Calculated properties

Crystal; Symmetry; System; Theory; Remark; Result
NTa2; P-3m1; copper atoms randomly occupying tantalum lattice sites, defect-to-lattice-site ratio 12.1:100, corresponding to 18% of the tantalum positions; r2SCAN on PBEsol geometries; -; density of states at the Fermi level 0.35 states/(eV atom)
amorphous Ti36Si54N10; -; melt-quenched; LDA on PBEsol geometries; a learned potential made the glass; density of states at the Fermi level 0.52 states/(eV atom)
a-Ti48Si12N40; -; structure obtained by quenching the liquid; LDA on PBEsol geometries; a learned potential made the glass; density of states at the Fermi level 0.46 states/(eV atom)
NiSi; Pnma; randomly placed Ru atoms on Ni sites, 3.1 per 100 lattice sites, or 6% of the Ni sites; r2SCAN on PBEsol geometries; -; density of states at the Fermi level 0.26 states/(eV atom)
AlNi; Pm-3m; unsupported Ø 2.33 nm nanowire with [100] axial orientation, made, 104-atom Al52Ni52 repeat unit; r²SCAN; -; density of states at the Fermi level 0.452 states/(eV atom)
Al3Os2; I4/mmm; unsupported Ø 0.63 nm nanowire with [110] axial orientation, made, 10-atom Al6Os4 repeat unit; PBEsol on rescaled r2SCAN geometries; functionals differ widely on its moments; density of states at the Fermi level 0.724 states/(eV atom)
a-Ta45Ti30N25; -; structure obtained by quenching the liquid; LDA on PBEsol geometries; a learned potential made the glass; density of states at the Fermi level 0.70 states/(eV atom)
W; Im-3m; random substitution of tungsten by vanadium, defect-to-lattice-site ratio 6.0:100; r2SCAN on PBEsol geometries; -; density of states at the Fermi level 0.39 states/(eV atom)
Al3Sc; Pm-3m; randomly placed Zr atoms on Sc sites, 2.9 per 100 lattice sites, or 12% of the Sc sites; r2SCAN on PBEsol geometries; -; density of states at the Fermi level 0.29 states/(eV atom)
NbP; I41md; freestanding 0.66-nm-thick (112)-oriented thin film, asymmetric slab of 6 atomic layers, ordered N adlayer (3.4 atoms/nm²) on the Nb-terminated top surface; PBEsol + non-self-consistent spin-orbit coupling on rescaled r2SCAN geometries; functionals differ widely on its moments; density of states at the Fermi level (per atom of the conductor) 0.622 states/(eV atom)
a-Mo72Si18O10; -; structure obtained by quenching the liquid; LDA on PBEsol geometries; a learned potential made the glass; density of states at the Fermi level 0.67 states/(eV atom)
CTa; Fm-3m; unsupported Ø 1.04 nm nanowire with [110] axial orientation, made, 24-atom Ta12C12 repeat unit; r²SCAN; another spin state competes; density of states at the Fermi level 0.320 states/(eV atom)
Al3Ir; P63/mmc; free-standing 0.64 nm thick (11-20) film, 3 atomic layers; RPBE on rescaled r2SCAN geometries; -; density of states at the Fermi level 0.385 states/(eV atom)
a-Ta72Al18N10; -; structure obtained by quenching the liquid; LDA on PBEsol geometries; a learned potential made the glass; density of states at the Fermi level 0.65 states/(eV atom)
CoSi2; Fm-3m; antisite mixing between the sublattices, LRO parameter η = 0.89 (η = 1 perfectly ordered, η = 0 random), spins initialized parallel; r2SCAN on PBEsol geometries; this functional tends to overestimate metals' moments; "density of states at the Fermi level 0.29 states/(eV atom); energy above the perfect crystal 0.074 eV/atom"
HfN; Fm-3m; freestanding 1.8-nm-thick (100)-oriented thin film, thickness of 8 atomic planes; PBEsol on rescaled r2SCAN geometries; -; density of states at the Fermi level 0.280 states/(eV atom)
CoSi; P213; freestanding 0.62-nm-thick (110)-oriented thin film, 12-layer slab, both surfaces Si-terminated, cut 0.58 Å above the underlying Co/Si layer, ordered F overlayer at 3.7 atoms/nm² on the upper surface only; RPBE on rescaled r2SCAN geometries; functionals differ widely on its moments; density of states at the Fermi level (per atom of the conductor) 0.619 states/(eV atom)
Rh; Fm-3m; copper atoms randomly occupying rhodium lattice sites, defect-to-lattice-site ratio 2.9:100; LDA on PBEsol geometries; -; density of states at the Fermi level 1.2 states/(eV atom)
NbAs; I41md; free-standing 2.95 nm thick (001) film, 20 atomic layers, unlike faces with the top one Nb-terminated, with 8.3 F atoms/nm² adsorbed in an ordered layer on the top face; RPBE on rescaled r2SCAN geometries; -; density of states at the Fermi level (per atom of the conductor) 0.276 states/(eV atom)
Ru; P63/mmc; iodine atoms randomly occupying ruthenium lattice sites, defect-to-lattice-site ratio 6.2:100; PBEsol; -; density of states at the Fermi level 0.88 states/(eV atom)
Au; Fm-3m; freestanding 0.71-nm-thick (111)-oriented thin film, slab of 3 atomic layers, ordered N adlayer (6.8 atoms/nm²) on the top surface; r²SCAN; the adsorbed layer is unstable against desorbing as molecules; density of states at the Fermi level (per atom of the conductor) 0.435 states/(eV atom)
amorphous Ti36Si24C40; -; melt-quenched; LDA on PBEsol geometries; "some light atoms bonded to each other; not fully relaxed; a learned potential made the glass"; density of states at the Fermi level 0.41 states/(eV atom)
AlRh; Pm-3m; silicon atoms randomly occupying aluminum lattice sites, defect-to-lattice-site ratio 11.8:100, corresponding to 24% of the aluminum positions; r2SCAN on PBEsol geometries; a cell changed shape, which a film might not allow; density of states at the Fermi level 0.42 states/(eV atom)
AlY; Cmcm; randomly located yttrium vacancy defects (V_Y), defect-to-lattice-site ratio 6.2:100, corresponding to 12% of the yttrium positions; r2SCAN on PBEsol geometries; "even the perfect host changes shape in PBEsol, so it may not keep this structure; the lattice partly rebuilt itself on relaxing; a cell changed shape, which a film might not allow"; density of states at the Fermi level 0.77 states/(eV atom)
a-Mo36Si54C10; -; structure obtained by quenching the liquid; LDA on PBEsol geometries; "some light atoms bonded to each other; a learned potential made the glass"; density of states at the Fermi level 0.44 states/(eV atom)
Al3Zr; I4/mmm; free-standing 0.79 nm diameter [110] nanowire, D023 structure, 16 atoms per repeat, as Al12Zr4; RPBE on rescaled r2SCAN geometries; run without spin, though it may be magnetic; density of states at the Fermi level 0.729 states/(eV atom)
NiSi2; Fm-3m; platinum atoms randomly occupying nickel lattice sites, defect-to-lattice-site ratio 2.9:100, corresponding to 9% of the nickel positions; PBEsol; -; density of states at the Fermi level 0.30 states/(eV atom)
TaAs; I41md; free-standing 0.59 nm thick (001) film, 4 atomic layers, unlike faces with the top one Ta-terminated, with 8.4 N atoms/nm² adsorbed in an ordered layer on the top face; RPBE on rescaled r2SCAN geometries; -; density of states at the Fermi level (per atom of the conductor) 1.09 states/(eV atom)
Al2Cu; I4/mcm; molybdenum atoms randomly occupying aluminum lattice sites, defect-to-lattice-site ratio 2.9:100, corresponding to 4% of the aluminum positions; LDA on PBEsol geometries; -; density of states at the Fermi level 0.36 states/(eV atom)
AlCu3; Pmmn; unsupported Ø 0.49 nm nanowire with [010] axial orientation, made, 8-atom periodic unit of composition Al2Cu6, a shorter than b; RPBE on rescaled r2SCAN geometries; run without spin, though it may be magnetic; density of states at the Fermi level 0.600 states/(eV atom)
a-Ta60Al15N25; -; structure obtained by quenching the liquid; LDA on PBEsol geometries; a learned potential made the glass; density of states at the Fermi level 0.49 states/(eV atom)
amorphous Ta54Si36N10; -; melt-quenched; LDA on PBEsol geometries; a learned potential made the glass; density of states at the Fermi level 0.48 states/(eV atom)